First-principles data

GW (G0W0 from PBEsol) run on anatase TiO2 (space group I41/amd), +2% uniaxial strain along [110], other dimensions held finished: calculated energy band gap = 3.61 eV; vs measured: unstrained TiO2 (anatase, I41/amd): band gap = 3.2 eV
PBE run on WNb (space group Pm-3m), at 8 GPa finished: atomic volume = 16.5 Å3/atom
MACE-MPA-0 (machine-learned potential) run on Li2Mg4CoAu (space group R-3m), +2.4% uniaxial strain along [0001], other dimensions held finished: E_strain = 2.801 meV/atom, longitudinal stress in uniaxial tension (+) or compression (−) = 2.127 GPa
LDA run on α-quartz SiO2 (space group P3_221) finished: ΔE (vs. P41212 phase) = -12.48 meV/atom
PET-OMat-S (machine-learned potential) run on Al4PAs2Sb (space group Amm2) finished: formation energy from the elements = -0.39 eV per atom
PBEsol run on ZrW2MoN4 (space group P3m1), +3% axial strain in the [11-20] direction finished: near-Fermi-level density of states (DOS, window half-width ≈ 0.2 eV) = 0.383 states/eV per atom, E_strain = 12.91 meV/atom, longitudinal stress in uniaxial tension (+) or compression (−) = 12.94 GPa
PBE0 run on Sc2InAlO6 (space group P-6m2), fixed Sc2GaAlO6 cell finished: calculated energy band gap = 5.34 eV
r2SCAN run on MgY2O4 (space group I4/mmm), fixed MgLa2O4 cell finished: ⟨dNN⟩ = 2.108 Å, mean Y-site bond distance (CN = 9) = 2.651 Å
MACE-MPA-0 (machine-learned potential) run on Ta10Ge3Si3 (space group Fmm2), +2.4% uniaxial strain along [100] finished: atomic volume = 16.3 Å3/atom
SCAN run on Ga2SeS, two-dimensional crystal (remark: doubtful) finished: ionization potential = 6.40 eV
MACE-MPA-0 (machine-learned potential) run on Fe3GaO6 (space group R3) finished: lowest ω_opt(Γ) (< 0 if imaginary) = 136.8 cm-1
PW91 run on Pd2Ni2SiGe3 (space group Pm) finished: near-Fermi-level density of states (DOS, window half-width ≈ 0.2 eV) = 0.345 states/eV per atom